DFT results

Crystal & Symmetry & Method & Result \\
\hline
Y2SnGe2 & P4/mbm & DFT (r2SCAN) & nearest neighbours (Ge–Ge) 2.52 Å; nearest neighbours (Sn–Ge) 2.96 Å; nearest neighbours (Y–Ge) 2.98 Å \\
cubic Cu₃B₇O₁₃Cl & - & hybrid DFT (HSE06) & sizes of the largest moments within atomic spheres (Cu) 0.80 μB \\